rhombohedral Bi2AsTe (#166), (10-10) surface plane, 6.5 Å thin film / r2SCAN+SOC (remark: doubtful) / density of states within about 0.2 eV of the Fermi level 0.402 states/eV per atom
monoclinic Cd4HgS2Se3 (#8) / HSE06 / calculated band gap 1.02 eV
La2AgCu (Pmc21) / PBEsol / calculated band gap 0.00 eV
cubic Cu2P (#225), (111) surface plane, 12.5 Å thin film / BLYP / work function 4.39 eV
monoclinic V9W (#11) / MACE-MPA-0 (machine-learned potential) / lowest optical phonon at the zone centre (negative if imaginary) 93.84 cm⁻¹
monoclinic AgAuSn8 (#13) / r2SCAN / energy of formation 0.09 eV per atom
tetragonal Pt3PdNi4 (#99), substitutional Cu impurity at the Ni site (site 2 of 4), with 25% copper / HSE06 / density of states within about 0.4 eV of the Fermi level 0.423 states/eV per atom / spin polarisation near the Fermi level -35.49 % / net spin moment of the cell 3.906 μB / largest spin moment on one atom 1.345 μB
GaAl2P3 (C2221) / PBEsol / volume 20.4 Å³ per atom